gaseous XeF3⁻, singlet, anion of: xenon trifluoride by ωB97X-D3(BJ) -> ZPE 0.106 eV
gaseous Hf(NHMe)(OMe)3⁺, doublet, cation of: trimethoxo(methylamido)hafnium by ωB97X-D3(BJ) -> ZPE 4.843 eV
gaseous MoO(OMe)2⁻, doublet, anion of: dimethoxooxomolybdenum by ωB97X-D3(BJ) -> ZPE 2.295 eV
gaseous NbMe5, name: pentamethylniobium by ωB97X-D3(BJ) -> ZPE 4.794 eV
gaseous WF5(OEt)⁻, doublet, anion of: ethoxopentafluorotungsten by ωB97X-D3(BJ) -> ZPE 2.206 eV
gaseous SiBr(OMe)3⁻, doublet, anion of: bromotrimethoxysilane by ωB97X-D3(BJ) (remark: the ion is at best metastable) -> ZPE 3.491 eV
gaseous PClBr2, name: dibromochlorophosphine by ωB97X-D3(BJ) -> ZPE 0.116 eV
gaseous GeBr4, name: germanium tetrabromide by ωB97X-D3(BJ) -> ZPE 0.112 eV, lowest vibrational frequency in the harmonic approximation 76 cm⁻¹, highest harmonic vibrational frequency 357 cm⁻¹